DFT results

We ran LAK on r²SCAN geometries on an In atom (bonded to 5 O; 2.86 Å from the defect) at an O vacancy holding two H (charge +2; as one H on metal and a hydroxyl; the missing O was bonded to 2 In, 1 Ga and 1 Zn; nearest metals Ga at 1.7 Å, Zn at 2.0 Å, In at 2.6 Å, In at 2.9 Å and Ga at 3.1 Å) in a-InGaZnO₄ at a low density of 5.53 g/cm³ (remark: such values missed their lab check, which had only other elements; a learned potential made the glass) and found that its quadrupole coupling C_Q of ¹¹⁵In is 206 MHz.